DFT results

monoclinic GaAlBi2 [#8] by PBE → mean distance d_avg of the 4 nearest atoms from the Bi site 2.790 Å
Ga3Al3Bi2N4 [Cm] by PBEsol → mean distance d_avg of the 4 nearest atoms from the Bi site 2.844 Å
monoclinic NiSnBi2O8 [#12] by PBE → mean distance d_avg of the 4 nearest atoms from the Bi site 2.244 Å
monoclinic Ga5AlBi6 [#8] by PBE → mean distance d_avg of the 4 nearest atoms from the Bi site 2.791 Å